Li2W2O7 in P-1, no. 2; DD-r2SCANH with spin-orbit coupling; DD-r2SCANH minimum direct gap minus fundamental gap 0.06 eV
Hf3AlC2 MAX phase in P63/mmc, no. 194; r2SCAN+rVV10; ΔHf -0.93 eV per atom
FeB-type HfSi; r2SCAN meta-GGA (remark: metallic, and in good metals electrons carry most of the heat); Wiedemann–Franz electronic thermal conductivity at room temperature 41.00 W/m·K; mean sound velocity (Debye average) 3.53 km s⁻¹; maximum sound velocity over all directions 5.87 km s⁻¹; minimum acoustic velocity v_min over all propagation directions 2.64 km s⁻¹; acoustic impedance Z (polycrystal) 55.3 MRayl; Cahill–Watson–Pohl κL,min at room temperature 0.89 W/m·K
Mo2Se3S in P3m1; r2SCAN+rVV10; volumetric mass density 6.39 g cm⁻³; formation energy with respect to competing phases 7 meV per atom; energy of cohesion 4.67 eV per atom
CsPbLaF6 in Imm2, (110) surface; r2SCAN meta-GGA; E_surf 0.24 J m⁻²
open-framework Si (Si24); an optimally tuned hybrid; theoretical E_gap 1.01 eV; vs expt.: band gap = 1.3 eV (Si24, orthorhombic, direct, approximate value)
Hf3Tc2In in P4/mmm, no. 123; r2SCAN meta-GGA; mean atomic volume 18.7 A^3/atom
Hf2Zr2C3 in C2/c, no. 15; phonons alone in r2SCAN, at 300 K; electron λ_mfp (300 K, r2SCAN) 11.3 nm
LuPtSi in Pnma, no. 62; r2SCAN meta-GGA; ΔHf -1.27 eV per atom
La3Ga5O12 in Ia-3d, no. 230; HSE06+D3 (remark: without LO-TO splitting); highest Γ-point phonon frequency 728 cm-1
TaNiGe(112) slab in Pnma, no. 62, without spin polarization; r2SCAN meta-GGA; E_surf 2.03 J m⁻²
CsTl4Sb2 in Cmmm; r2SCAN+rVV10, from the Fermi surface; mean free-carrier plasma frequency ωpl 2.89 eV
InAlAs2 in R3m; HSE06 hybrid DFT; theoretical E_gap 1.33 eV
Sr2PdAl2 in C2/c, no. 15; linear response in r2SCAN; electron-phonon coupling strength 0.42
Cu2CdSiSeS3(110) slab in Pmn21, no. 31; r2SCAN meta-GGA; E_surf 0.31 J m⁻²
gadolinium aluminum garnet (Gd3Al5O12); HSE06 hybrid DFT; theoretical E_gap 5.99 eV; vs expt.: optical gap = 5.87 eV (garnet, UV/vis absorption)
MgBe2N2 in P-3m1; r2SCAN+rVV10; ΔHf -1.26 eV per atom
ZrTi2O in Cmmm, no. 65; r2SCAN meta-GGA; plasma energy ħω_p (r2SCAN) 3.64 eV; electrical resistivity of a square nanowire 8 nm wide at room temperature (r2SCAN) 31.8 micro-ohm cm; phonon contribution to the resistivity at 77 K (Ziman formula, r2SCAN meta-GGA) 2.59 micro-ohm cm; Drude mean free time of electrons at room temperature from the r2SCAN functional 13.2 fs; temperature coefficient of the phonon-limited resistivity at room temperature in r2SCAN 0.403 % per K; maximum-to-minimum directional resistivity ratio from the r²SCAN functional 1.85
SrIrIn2 in Cmcm, no. 63; r2SCAN+rVV10; shear modulus G 29 GPa; modulus of elasticity 75 GPa
SrLa4Si3O13(0001) slab in P63, no. 173; r2SCAN meta-GGA; E_surf 0.95 J m⁻²
Mg2TaN3 in Cmc21, no. 36; r2SCAN meta-GGA; shear modulus G 57 GPa; modulus of elasticity 150 GPa
MgIrIn5(113) slab in P4/mmm, no. 123; r2SCAN meta-GGA; E_surf 0.56 J m⁻²
GaAlAsP in R3m, no. 160; HSE06 hybrid DFT; theoretical Eg (direct) 2.10 eV
Ag2MgSnTe4 in I-42m, no. 121; r2SCAN meta-GGA; shear modulus G 13 GPa; modulus of elasticity 35 GPa